Simulation summary

Compound & Space group & Theory & Result & lab value \\
\hline
hexagonal perovskite cesium magnesium trichloride & - & r2SCAN & D$_{calc}$ 3.07 g/cm^3; energy above the convex hull of competing phases -31 meV per atom; E$_{coh}$ per atom 3.54 eV/atom & density = 3.07 g/cm³ (hexagonal, CsNiCl3 type, single crystal, directly measured density) \\
NaCl-type holmium monoselenide & - & r2SCAN+rVV10 & D$_{calc}$ 8.80 g/cm^3; N(E$_F$) 0.461 per eV per atom & - \\
Ca$_2$Mn$_3$O$_{12}$Sn$_2$Zn & P4$_2$/n & r2SCAN+U & D$_{calc}$ 5.65 g/cm^3 & - \\
Cu4TiS4 & I-42m & r2SCAN & D$_{calc}$ 4.62 g/cm^3; energy above the convex hull of competing phases -51 meV per atom; E$_{coh}$ per atom 4.29 eV/atom & - \\
Fe$_9$O$_{10}$ & P-1 & r2SCAN+U+rVV10 & D$_{calc}$ 5.61 g/cm^3; energy above the convex hull of competing phases 38 meV per atom & - \\
Al$_9$BO$_{19}$Si$_2$ & Cm & r2SCAN & D$_{calc}$ 3.12 g/cm^3; energy above the convex hull of competing phases 12 meV per atom; E$_{coh}$ per atom 6.48 eV/atom & - \\
S$_4$Sc$_3$ & I4/mmm & r2SCAN & D$_{calc}$ 3.17 g/cm^3; energy above the convex hull of competing phases 49 meV per atom; E$_{coh}$ per atom 5.57 eV/atom; N(E$_F$) 0.26 per eV per atom & - \\
AgCuF3 & P21/c & r2SCAN+U+rVV10 & D$_{calc}$ 6.22 g/cm^3; energy above the convex hull of competing phases -2 meV per atom & - \\